[HSE06] B-Nb2O5 (C2/c), interstitial Fe (remark: a lower state may be missing; less sure for a partly filled d or f shell; the host's gap is unsure; this method missed its lab check): (3+/2+) defect level above the top of the valence band = 2.60 eV, (3+/2+) defect level below the bottom of the conduction band = 1.48 eV, (2+/+) defect level above the top of the valence band = 3.75 eV, (2+/+) defect level below the bottom of the conduction band = 0.33 eV, (+/0) defect level above the top of the valence band = 4.02 eV, (+/0) defect level below the bottom of the conduction band = 0.06 eV
[HSE06] potassium adatom on free-standing single-layer 1T-SnSe2 (remark: a shallow level, mostly set by the cell's size; depends on the cell's size; such values missed their lab check): (+/0) defect level above the top of the valence band = 1.19 eV, (+/0) defect level below the bottom of the conduction band = 0.34 eV, ε(+1/0) vs. vacuum = -5.39 eV
[DD-RSH-CAM] cubic scandium oxide (Ia-3), cobalt substitutional on scandium (Co_{Sc}), substitutional site 8a, coordination number 6 with O ligands, mean bond length at the site 2.12 Å (remark: less sure for a partly filled d or f shell; the host's gap may be too wide; this method missed its lab check): (+/0) defect level above the top of the valence band = 1.37 eV, (+/0) defect level below the bottom of the conduction band = 5.91 eV, (0/-) defect level above the top of the valence band = 2.97 eV, (0/-) defect level below the bottom of the conduction band = 4.30 eV
[DD-RSH-CAM] InAl3P4 (P-43m), interstitial H, an ordered alloy (remark: a lower state may be missing; this method missed its lab check): (+/-) defect level above the top of the valence band = 1.44 eV, (+/-) defect level below the bottom of the conduction band = 1.11 eV
[HSE06] cubic yttrium oxide, aluminum-hafnium pair (Al_{Y}–Hf_{Y}), lowest formation energy configuration for each q (remark: not checked against measurements): (+/0) defect level above the top of the valence band = 5.05 eV, dε(+1/0)/dP, referenced to the VBM = 17 meV/GPa, pressure dependence of the (+1/0) level depth below E_C, d(E_C − E_T)/dP = 12 meV/GPa
[r²SCAN+rVV10 with HSE06 band edges] rhombohedral bismuth selenide, platinum interstitial (Pt_{i}) (remark: a lower state may be missing; spin-orbit coupling matters here, and is left out; less sure for a partly filled d or f shell; a charge may not be stable; this method missed its lab check): (4+/3+) defect level above the top of the valence band = 0.09 eV, (4+/3+) defect level below the bottom of the conduction band = 0.71 eV, (3+/2+) defect level above the top of the valence band = 0.22 eV, (3+/2+) defect level below the bottom of the conduction band = 0.59 eV
[DD-RSH-CAM] ferroelectric LiTaO3 (R3c), Fe on Li's site (remark: less sure for a partly filled d or f shell; a charge may not be stable; this method missed its lab check): (0/-) defect level above the top of the valence band = 6.19 eV, (0/-) defect level below the bottom of the conduction band = 0.36 eV
[HSE06] Al7BN8 (Cm), Pt on B's site, an ordered alloy (remark: spin-orbit coupling matters here, and is left out; less sure for a partly filled d or f shell; the host's gap may be too narrow): (-/2-) defect level above the top of the valence band = 3.09 eV, (-/2-) defect level below the bottom of the conduction band = 1.95 eV, (2-/3-) defect level above the top of the valence band = 3.92 eV, (2-/3-) defect level below the bottom of the conduction band = 1.13 eV
[r²SCAN with HSE06 band edges] ferroelectric lithium niobate (R3c), lead substitutional on niobium (Pb_{Nb}) (remark: spin-orbit coupling matters here, and is left out; the host's gap is unsure; the carriers probably lie mostly on the host's atoms; this method missed its lab check): (+/-) defect level above the top of the valence band = 1.26 eV, (+/-) defect level below the bottom of the conduction band = 3.77 eV
[r2SCAN] zinc-blende indium phosphide (F-43m), rhenium substitutional on indium (Re_{In}), lowest formation energy configuration for each q: (+/0) defect level above the top of the valence band = 0.37 eV, dε(+1/0)/dP, referenced to the VBM = -19 meV/GPa, pressure dependence of the (+1/0) level depth below E_C, d(E_C − E_T)/dP = 104 meV/GPa
[HSE06] corundum-type gallium oxide, cobalt substitutional on gallium (Co_{Ga}) (remark: less sure for a partly filled d or f shell; the host's gap may be too narrow; this method missed its lab check): (+/0) defect level above the top of the valence band = 1.16 eV, (+/0) defect level below the bottom of the conduction band = 3.47 eV, (0/-) defect level above the top of the valence band = 2.55 eV, (0/-) defect level below the bottom of the conduction band = 2.08 eV
[HSE06] zinc-blende gallium arsenide (F-43m), zinc-vacancy pair (Zn_{Ga}–Va_{As}), total spin moment of 1 μB in the +1 charge state and 0 μB in the 0 charge state, with a metastable structure in the 0 charge state (remark: one charge is never the lowest (negative U)): (+/0) defect level above the top of the valence band = 0.08 eV, (+/0) defect level below the bottom of the conduction band = 1.26 eV